Computed values

crystal; case; theory; remark; result
WOF4 adsorbed at 3.2 N(CH3)2 nm⁻² precoverage on the Si-terminated tetragonal WSi2(112) surface; surface cell area 1.24 nm²; rev-vdW-DF2; -; "net adsorbate charge (Bader partitioning of the electron density) -0.88 e; ΔΦ_ads 0.66 eV; upper end of the adsorbate's harmonic vibrational spectrum 822 cm-1"
Co(PF3)4 on Co/Si-terminated CoSi2(110); -; rev-vdW-DF2; some starts fell apart, so it may be short-lived; "net adsorbate charge (Bader partitioning of the electron density) -0.57 e; adsorption-induced work function shift Δφ for a surface area of 1.62 nm² per adsorbate 0.57 eV; upper end of the adsorbate's harmonic vibrational spectrum 857 cm-1"
CHCHCCH on the Al-terminated (100) surface of NiAl; -; rev-vdW-DF2; -; "net adsorbate charge (Bader partitioning of the electron density) -3.47 e; adsorption-induced work function shift Δφ for a surface area of 1.0 nm² per adsorbate -0.10 eV; upper end of the adsorbate's harmonic vibrational spectrum 2950 cm-1"
SiHCl3 adsorbed on the Si-terminated (10-12) face of NbSi2 after preadsorption of 3.9 CH3O species per nm²; surface cell area 1.53 nm²; rev-vdW-DF2; it may split as it lands; "net adsorbate charge (Bader partitioning of the electron density) -0.06 e; ΔΦ_ads 0.33 eV; upper end of the adsorbate's harmonic vibrational spectrum 2216 cm-1"
CH2CHCH2 adsorbed on Si-terminated RhSi(011) (MnP type, axes b < a < c) carrying 10.1 preadsorbed Si per nm²; surface cell area 1.58 nm²; rev-vdW-DF2; "the surface itself rearranges; an adsorbed state may be short-lived; the search may have missed a lower arrangement of the layer"; "net adsorbate charge (Bader partitioning of the electron density) -1.87 e; ΔΦ_ads -0.26 eV; upper end of the adsorbate's harmonic vibrational spectrum 2940 cm-1"
SiCH3 on Si/Ti-terminated Ti5Si3(0001); -; rev-vdW-DF2; the program warned about an electronic state; "net adsorbate charge (Bader partitioning of the electron density) -0.63 e; adsorption-induced work function shift Δφ for a surface area of 1.44 nm² per adsorbate -0.19 eV; upper end of the adsorbate's harmonic vibrational spectrum 3026 cm-1"
F* on Cl-precovered, Al/Rh-terminated RhAl(110) (3.0 Cl/nm²); surface cell area 1.01 nm²; rev-vdW-DF2; -; "net adsorbate charge (Bader partitioning of the electron density) -0.86 e; ΔΦ_ads 0.18 eV; upper end of the adsorbate's harmonic vibrational spectrum 529 cm-1"
RhCl(CO)2 on the (211) surface of rhodium precovered with 7.5 CH3 species per nm²; surface cell area 1.07 nm²; rev-vdW-DF2; the layer rearranges into a higher form than its reference, and a lower one may exist; "net adsorbate charge (Bader partitioning of the electron density) -0.63 e; ΔΦ_ads 0.51 eV; upper end of the adsorbate's harmonic vibrational spectrum 1813 cm-1"
Co(iPr-amd)2 adsorbed on Co/Si-terminated CoSi(100) precovered with 3.8 I per nm²; 1.56 nm² cell, iPr-amd: N,N'-diisopropylacetamidinate; rev-vdW-DF2; the search may have missed a lower arrangement of the layer; "net adsorbate charge (Bader partitioning of the electron density) 0.39 e; ΔΦ_ads -1.08 eV; upper end of the adsorbate's harmonic vibrational spectrum 3085 cm-1"
Si2H6 adsorbed on Si-terminated NiSi2(111) precovered with 5.2 CH2CHCH2 per nm²; 1.15 nm² cell; rev-vdW-DF2; "the surface itself rearranges; the layer rearranges into a lower form than its reference; the search may have missed a lower arrangement of the layer"; "net adsorbate charge (Bader partitioning of the electron density) 0.00 e; ΔΦ_ads 0.03 eV; upper end of the adsorbate's harmonic vibrational spectrum 2161 cm-1"
HI* on F-precovered Ru(0001), 11.8 F nm⁻²; surface cell area 1.02 nm²; rev-vdW-DF2; -; "net adsorbate charge (Bader partitioning of the electron density) 0.40 e; ΔΦ_ads -0.87 eV; upper end of the adsorbate's harmonic vibrational spectrum 2099 cm-1"
cyclo[C(CH2CH)CHCHCHCH] adsorbed on Ir(100); -; rev-vdW-DF2; -; "net adsorbate charge (Bader partitioning of the electron density) -0.32 e; adsorption-induced work function shift Δφ for a surface area of 1.19 nm² per adsorbate -1.10 eV; upper end of the adsorbate's harmonic vibrational spectrum 3061 cm-1"
Mo(C6H6)* on O-precovered Mo(110), 11.4 O nm⁻²; surface cell area 1.75 nm²; rev-vdW-DF2; "the layer rearranges into a higher form than its reference, and a lower one may exist; the layer has a lower arrangement that the search missed"; "net adsorbate charge (Bader partitioning of the electron density) 0.74 e; ΔΦ_ads -1.10 eV; upper end of the adsorbate's harmonic vibrational spectrum 3129 cm-1"
Mo(N(CH3)2)4 adsorbed on Si-terminated tetragonal MoSi2(112) precovered with 1.2 N(CH3)2 per nm²; surface cell area 1.65 nm²; rev-vdW-DF2; -; "net adsorbate charge (Bader partitioning of the electron density) -0.74 e; ΔΦ_ads -0.74 eV; upper end of the adsorbate's harmonic vibrational spectrum 3048 cm-1"
CH2CH adsorbed on Al-terminated Ni2Al3(10-11); -; rev-vdW-DF2; -; "net adsorbate charge (Bader partitioning of the electron density) -2.19 e; adsorption-induced work function shift Δφ for a surface area of 1.21 nm² per adsorbate -0.10 eV; upper end of the adsorbate's harmonic vibrational spectrum 2898 cm-1"
Sc(Me-amd)3 adsorbed on Al/Sc-terminated Al3Sc(111) precovered with 2.5 CH3CH(CH2)CH3 per nm²; 2.03 nm² cell, Me-amd: N,N'-dimethylacetamidinate; rev-vdW-DF2; -; "net adsorbate charge (Bader partitioning of the electron density) -0.50 e; ΔΦ_ads -0.92 eV; upper end of the adsorbate's harmonic vibrational spectrum 3080 cm-1"
Hf(NH2)(HF)F2 on Hf/N-terminated HfN(100); -; rev-vdW-DF2; some starts fell apart, so it may be short-lived; "net adsorbate charge (Bader partitioning of the electron density) -0.51 e; adsorption-induced work function shift Δφ for a surface area of 1.03 nm² per adsorbate 0.02 eV; upper end of the adsorbate's harmonic vibrational spectrum 3409 cm-1"
SiCl4 on the Si-terminated IrSi(011) surface (axes b < a < c) with a precoverage of 7.6 Si per nm²; surface cell area 1.57 nm²; rev-vdW-DF2; -; "net adsorbate charge (Bader partitioning of the electron density) -0.04 e; ΔΦ_ads -0.09 eV; upper end of the adsorbate's harmonic vibrational spectrum 593 cm-1"